compound; case; method; remark; result
the gas-phase dissociative electron attachment e⁻ + Al(PH3) → Al⁻ + PH3; -; PBE0-D3(BJ)//ωB97X-D3(BJ); not checked against measurements; thermochemical onset at 0 K -0.06 eV
bare NiAl(110); "surface Al atom (bonded to 6 Ni and 2 Al, and to N of the adsorbate; 0.3 Å above the adsorbate-free surface's top heavy atom) beside intact adsorbed NMe3, coverage 1.08 per nm²"; PBEsol ΔSCF on r2SCAN+rVV10 geometries; its lab check passed, but had no case like this; ΔEB(Al 2p3/2) relative to the substrate line 0.30 eV
(10-10) surface of AlN with one NH2 group bound to each outermost aluminum atom and one hydrogen atom to each outermost nitrogen atom; -; PBEsol ΔSCF on r2SCAN+rVV10 geometries; "its lab check passed, but had no case like this; its calibration, in a metal, may not carry over"; Al 2p3/2 core-level binding energy of an interior atom about 6 Å below the surface (relative to vacuum, calibrated against one experimental peak) 77.21 eV
Ti(NH3)Cl3* → Ti(HCl)(NH2)Cl2* on N/Ti-terminated TiN(100); -; RPBE//rev-vdW-DF2; further bonds break past the saddle; energy barrier for the surface reaction from the adsorbed initial state 1.58 eV